* Cu3Au-type ScPt3: r²SCAN+rVV10 elastic constant C44 128.7 GPa, Hill-averaged Poisson ratio 0.299, aggregate compressional wave velocity VP 4.693 km s⁻¹, polycrystalline transverse sound velocity 2.511 km s⁻¹, θD from the mean sound velocity 333.7 K
* ZnHgSeTe in R3m, #160: SevenNet-0 (machine-learned potential) elastic constant C44 10.66 GPa, Hill-averaged Poisson ratio 0.368, aggregate compressional wave velocity VP 2.971 km s⁻¹, polycrystalline transverse sound velocity 1.359 km s⁻¹, θD from the mean sound velocity 146.7 K
* In4PAsSb2 in I-4: MACE-MPA-0 (machine-learned potential) elastic constant C44 26.75 GPa, Hill-averaged Poisson ratio 0.323, hardness (Vickers, empirical estimate) 2.785 GPa, aggregate compressional wave velocity VP 3.651 km s⁻¹, polycrystalline transverse sound velocity 1.867 km s⁻¹, θD from the mean sound velocity 196.7 K
* Fe2CoMn in P4/mmm, #123: MACE-MPA-0 (machine-learned potential) elastic constant C44 119.2 GPa